Simulation summary

crystal, space group, system, theory, result
Sr₂Cu₂VO₅, Immm, -, PBE+U, a-axis lattice constant 3.464 Å; cell parameter along the b axis 4.010 Å; unit-cell parameter c 19.25 Å
GaB₂N₂As, P3m1, on the lattice of GaB2N2P, DFT (LDA), average nearest-neighbor distance ⟨d_NN⟩ 1.627 Å; average As-site bond length (3 nearest neighbors) 1.920 Å